DFT results

At the DFT (PBEsol) level, ordered Cd₀.₂₅Hg₀.₇₅S₀.₇₅Se₀.₂₅ (R3m) shows a bulk modulus B0 of 58 GPa.
At the Stillinger-Weber (force field) level, Zn5SeTe4 (R3m) shows a bulk modulus B0 of 61 GPa.
At the hybrid DFT (HSE06) level, ordered Mo₀.₅W₀.₅Rh₃ (P6̄m2) shows a bulk modulus B0 of 321 GPa.
According to PET-OMat-S (machine-learned potential), GaCd₂AgTe₄ (I4̄2m) has a bulk modulus B0 of 37 GPa.
At the DFT (LDA) level, MgLaNO (P4/mmm) shows a bulk modulus B0 of 134 GPa.
According to HSE12s, Al₄PtSi (P4/mmm) has a bulk modulus B0 of 114 GPa.
At the MACE-MPA-0 (machine-learned potential) level, BaPtN (P42/mmc) shows a bulk modulus B0 of 75 GPa.
At the optB88-vdW level, InNaTe₂ (I4̄2d) shows a bulk modulus B0 of 20 GPa.
According to DFT (PBEsol), WNbC (P4/nmm) has a bulk modulus B0 of 295 GPa.
At the DFT (PBEsol) level, Ca2Au3Si (R-3m) shows a bulk modulus B0 of 94 GPa.
According to DFT (PBEsol), Nb4SiC2Sb (P-6m2) has a bulk modulus B0 of 203 GPa.
According to rVV10, Ti₃TeSe₅ (P31m) has a bulk modulus B0 of 36 GPa.
According to DFT (r2SCAN), ordered Ga₀.₂Al₀.₈As₀.₈Sb₀.₂ (Imm2) has a bulk modulus B0 of 70 GPa.
At the DFT (PBEsol) level, Ga₂PdCaGe (I4mm) shows a bulk modulus B0 of 80 GPa.
At the DFT (PBEsol) level, Cs3KH3Br (Pmmm) shows a bulk modulus B0 of 12 GPa.
At the DFT (PBEsol) level, In₂Sc₂YN₅ (Imm2) shows a bulk modulus B0 of 187 GPa.